Computed values

[HSE06 hybrid DFT] diamond-cubic Ge (space group No. 227), S–Sn complex (S(Ge)–Sn(Ge)), ground-state structure at each charge state q (remark: it may have changed its form): change in formation energy at -2% biaxial strain in the (001) plane in the most favourable orientation (charge 0) = 2 meV